Computed values

[r²SCAN+U+rVV10] trirutile Ta2VO6: mass per unit volume = 8.15 g cm⁻³, energy relative to the most stable decomposition products = -59 meV per atom
[r2SCAN] LiAuSb (F-43m): mass per unit volume = 8.33 g cm⁻³, energy relative to the most stable decomposition products = 159 meV per atom, total DOS at the Fermi energy = 0.41 per eV per atom
[r2SCAN] MgTi2N3 (P-3m1): mass per unit volume = 4.64 g cm⁻³, energy relative to the most stable decomposition products = 4 meV per atom, cohesion energy = 5.94 eV/atom, total DOS at the Fermi energy = 0.19 per eV per atom
[r²SCAN+U] beta-lithium metatitanate: mass per unit volume = 3.44 g cm⁻³, energy relative to the most stable decomposition products = -55 meV per atom; vs measured: density = 3418 kg/m³